First-principles data

K2LiCdF6 in #225 / r2SCAN / absorption of a small sphere in water (400 to 700 nm): 13 μm²/μm³ / absorption of a small sphere in water (700 to 1350 nm): 17 μm²/μm³
ThVO4Br in C2/m / r2SCAN / electron mass (along a): 4.0 m_e / electron mass (along b): 6.0 m_e / electron mass (normal to the ab plane): 7.4 m_e
Zr3Pd4Ge4 in Immm / r2SCAN / states at the Fermi level per eV per atom of its element (Zr 4d): 0.35 / states at the Fermi level per eV per atom of its element (Pd 4d): 0.16 / states at the Fermi level per eV per atom of its element (Ge 4s): 0.013 / states at the Fermi level per eV per atom of its element (Ge 4p): 0.15
Tl2MnNp2S6 in #12 / r2SCAN+rVV10 shifted to the HSE06 gap / refractive index at long wavelengths: 2.57 / electronic permittivity: 6.60 / refractive index at 589 nm: 2.97 / birefringence at long wavelengths: 0.132 / birefringence at 589 nm: 0.456 / onset of direct absorption at 1 per μm: 2.03 eV